First-principles data

Within RPBE//rev-vdW-DF2, the reaction Ru(Me-amd)2(CO)2(g) + 4 O2(g) → Ru(s) + 4 CO2(g) + 4 HCN(g) + 2 CO(g) + 7 H2(g) (Me-amd: N,N'-dimethylacetamidinate) (remark: this method missed its lab check, putting depositions too far uphill) is found to have an electronic contribution to the reaction energy of -7.82 eV, a reaction free energy at 200 °C with each gas at 1 bar of -17.13 eV, a reaction free energy at 300 °C with each gas at 1 bar of -18.71 eV and a reaction free energy at 400 °C with each gas at 1 bar of -20.30 eV.

Within r2SCAN+rVV10, HfO2 (Pca2₁) (fully relaxed cell) is found to have an average Born effective charge of Hf of 5.21 e and an average Born effective charge of O of -2.60 e.

Within r2SCAN meta-GGA, an O atom (bonded to 1 Ga and 2 Zn; 1.97 Å from the defect) at interstitial H (charge +1; as a hydroxyl; nearest metals Zn at 2.3 Å, Zn at 2.4 Å, Ga at 2.5 Å, Zn at 2.5 Å and Zn at 2.6 Å) in amorphous Ga-Zn-O with Ga:Zn = 1:2 (remark: not checked against measurements; a learned potential made the glass; without the cell's charged background, about 0.2 eV higher per unit of positive charge; with the core hole its sign may differ) is found to have an O 1s binding energy shift without final-state effects, relative to the O average in the defect-free film of -0.17 eV and a defect-induced initial-state shift in the O 1s binding energy of the same atom of 0.17 eV.

Within rev-vdW-DF2, MoO(CH2CHCH2)* → Mo(CH2CHCH2)* + O* on Mo(321) (remark: this method puts whole depositions too far uphill) is found to have a ΔE of reaction with adsorbates at infinite separation of -0.17 eV.